DFT results

Q: What does rev-vdW-DF2 give for vanadium on the Cr site in orthorhombic InCrO2Cl2 (Pmm2) (1 in 4)?
A: The net spin moment of the cell is 11 μB and the largest spin moment on one atom is 2.964 μB.

Task: estimate the revPBE+D3(BJ) result for a neutral vacancy on the N sublattice (V_N) (site 1 of 4) in trigonal InAl3N4 (P3m1) (32-atom cell) (remark: doubtful).
Answer: net spin moment of the cell 0.499 μB and largest spin moment on one atom 0.019 μB

Q: What does DFT-PBEsol give for a neutral vacancy on the Mg sublattice (V_Mg) (site 1 of 3) in trigonal Mg2ZnO3 (P-3m1) (48-atom cell) (remark: doubtful: the moment doesn't fit the electron count, so bands are partly filled on this k-mesh)?
A: The net spin moment of the cell is 1.718 μB and the largest spin moment on one atom is 0.193 μB.

Q: What does DFT-PBE give for neutral F at an interstitial site (F_i) in cotunnite-type CaH2 (Pnma) (24-atom cell) (remark: doubtful)?
A: The net spin moment of the cell is 1 μB and the largest spin moment on one atom is 0.092 μB.

Task: estimate the DFT-r2SCAN result for F on the O site (F_O) (next to 3 La and 1 Lu) in trigonal La2Y2Lu2O9 (P3m1) (1 in 27).
Answer: net spin moment of the cell 1 μB and largest spin moment on one atom 0.051 μB

Q: What does DFT-PBEsol give for a neutral Ti vacancy in a sheet of TiS2 (48-atom cell) (remark: doubtful: the moment doesn't fit the electron count, so bands are partly filled on this k-mesh)?
A: The net spin moment of the cell is 1.5 μB and the largest spin moment on one atom is 0.132 μB.

Task: estimate the DFT-r2SCAN result for a neutral vacancy on the Zn sublattice (V_Zn) (site 1 of 2) in hexagonal MgZn2O3 (P63mc) (48-atom cell).
Answer: net spin moment of the cell 1.978 μB and largest spin moment on one atom 0.426 μB

Task: estimate the PBEsol+D3(BJ) result for P on the O site (P_O) in MgO (1 in 16).
Answer: net spin moment of the cell 1 μB and largest spin moment on one atom 0.474 μB

Task: estimate the DFT-PBEsol result for a neutral vacancy on the Ta sublattice (V_Ta) (site 2 of 2) in rhombohedral LiAgTa2O6 (R3) (40-atom cell).
Answer: net spin moment of the cell 1 μB and largest spin moment on one atom 0.288 μB

Task: estimate the vdW-DF result for C on the N site (C_N) (site 4 of 4) in monoclinic Mg2GeSiN4 (P21) (1 in 16).
Answer: net spin moment of the cell 1 μB and largest spin moment on one atom 0.681 μB

Task: estimate the optB88-vdW result for O on the N site (O_N) (next to 2 B) in a sheet of AlBN2 (1 in 16) (remark: doubtful).
Answer: net spin moment of the cell 0.500 μB and largest spin moment on one atom 0.148 μB

Task: estimate the DFT-r2SCAN result for Cl on the O site (Cl_O) (next to 3 W) in hexagonal WMoO4 (P-6m2) (25% Cl) (remark: doubtful).
Answer: net spin moment of the cell 0.119 μB and largest spin moment on one atom 0.052 μB

Q: What does PBE+D3 give for C substituting for N in Ge3N4 (I-43d) (1 in 16)?
A: The net spin moment of the cell is 1 μB and the largest spin moment on one atom is 0.761 μB.

Q: What does HSE03 give for a neutral vacancy on the O sublattice (V_O) (site 8 of 8) in monoclinic Ba4FeNiO8 (Pc) (28-atom cell)?
A: The net spin moment of the cell is 12 μB and the largest spin moment on one atom is 2.994 μB.

Task: estimate the HSE03 result for a neutral vacancy on the As sublattice (V_As) (site 3 of 3) in monoclinic Al6PAs3Sb2 (Cm) (36-atom cell) (remark: doubtful).
Answer: net spin moment of the cell 0.000 μB and largest spin moment on one atom 0.000 μB

Q: What does AM05 give for neutral Cu on the Sc site (Cu_Sc) in trigonal Cu2GaScO4 (P-3m1) (32-atom cell)?
A: The net spin moment of the cell is 0.070 μB and the largest spin moment on one atom is 0.033 μB.

Task: estimate the DFT (LDA) result for neutral Sb on the Ga site (Sb_Ga) (next to 1 As and 3 Sb) in trigonal Ga2AsSb (P3m1) (36-atom cell) (remark: doubtful).
Answer: net spin moment of the cell 0.001 μB

Task: estimate the DFT (LDA) result for As on the Se site (As_Se) in trigonal Cd2Hg2SeTe3 (P3m1) (1 in 4) (remark: doubtful: the moment doesn't fit the electron count, so bands are partly filled on this k-mesh).
Answer: net spin moment of the cell 0.544 μB and largest spin moment on one atom 0.030 μB

Task: estimate the PW91 result for a neutral vacancy on the Li sublattice (V_Li) in orthorhombic LiC (Immm) (32-atom cell).
Answer: net spin moment of the cell 0.984 μB and largest spin moment on one atom 0.050 μB

Q: What does DFT-PBE give for B on the C site (B_C) in 3C-SiC (1 in 16) (remark: doubtful)?
A: The net spin moment of the cell is 0.330 μB and the largest spin moment on one atom is 0.019 μB.

Task: estimate the r²SCAN+rVV10 result for a neutral vacancy on the N sublattice (V_N) in orthorhombic BN (Fmm2) (24-atom cell).
Answer: net spin moment of the cell 0.970 μB and largest spin moment on one atom 0.103 μB

Q: What does DFT-PBE give for a neutral vacancy on the Ga sublattice (V_Ga) (site 1 of 2) in monoclinic InGaAl2N4 (Cm) (32-atom cell)?
A: The net spin moment of the cell is 3 μB and the largest spin moment on one atom is 0.488 μB.

Task: estimate the DFT-PBE result for N on the O site (N_O) (2-fold site) in orthorhombic CuAlSnO4 (Imma) (4.17% N).
Answer: net spin moment of the cell 1.632 μB and largest spin moment on one atom 0.259 μB

Task: estimate the DFT-PBE result for a neutral P vacancy (next to 4 Ga) in Ga3AlP4 (Amm2) (32-atom cell) (remark: doubtful: the moment doesn't fit the electron count, so bands are partly filled on this k-mesh).
Answer: net spin moment of the cell 0.658 μB and largest spin moment on one atom 0.050 μB

Q: What does DFT-PBE give for a neutral Cl vacancy (site 1 of 2) in tetragonal CsAuCl3 perovskite (I4/mmm) (30-atom cell) (remark: doubtful)?
A: The net spin moment of the cell is 0.112 μB and the largest spin moment on one atom is 0.031 μB.

Q: What does RPBE give for N on the O site (N_O) in tetragonal SrCu2O2 (I41/amd) (12.5% N)?
A: The net spin moment of the cell is 0.998 μB and the largest spin moment on one atom is 0.349 μB.

Task: estimate the DFT-PBEsol result for a neutral vacancy on the Se sublattice (V_Se) in rhombohedral Mn2TeSe (R-3m) (28-atom cell).
Answer: net spin moment of the cell 0.020 μB and largest spin moment on one atom 3.877 μB

Q: What does DFT-r2SCAN give for Ge on the Al site (Ge_Al) (site 1 of 3) in rhombohedral YAl3O6 (R3) (16.7% Ge)?
A: The net spin moment of the cell is 0.998 μB and the largest spin moment on one atom is 0.347 μB.

Task: estimate the PBE+U result for F on the O site (F_O) (site 2 of 3) in triclinic MnAlO3 (P-1) (1 in 18).
Answer: net spin moment of the cell 1 μB and largest spin moment on one atom 4.570 μB

Q: What does DFT-PBE give for O on the Cl site (O_Cl) in alpha-CsCl (Pm-3m) (1 in 16)?
A: The net spin moment of the cell is 1 μB.

Task: estimate the DFT-r2SCAN result for Al on the Ge site (Al_Ge) in tetragonal GeSi2N4 (I-42d) (1 in 4).
Answer: net spin moment of the cell 1 μB and largest spin moment on one atom 0.065 μB

Q: What does mBJ give for As on the O site (As_O) (site 4 of 4) in monoclinic HfZr2TiO8 (P2) (4.17% As) (remark: doubtful)?
A: The net spin moment of the cell is 1 μB.